DFT results

GeClBr [C2/m, #12] by r2SCAN+rVV10 -> shortest distance from Ge to its first shell of neighbours 2.356 Å, longest distance from Ge to its first shell of neighbours 3.400 Å
CoNi₇Si₂Ge₂ [Pm, #6] by DFT-r2SCAN -> shortest distance from Ge to its first shell of neighbours 2.328 Å, longest distance from Ge to its first shell of neighbours 2.773 Å